When a P–F defect pair (PN–FN) in GaN (charge +1, spin 1/2, about C1 symmetry, nucleus: Ga with 4 N at 1.93 to 1.95 Å, 5.17 Å from the atom with the most spin) is calculated with DD-PBE0 on HSE06 geometries (remark: this charge is never the stable one; the sign means little, as η is near 1), the quadrupole coupling eQVzz/h of ⁶⁹Ga is -5.54 MHz.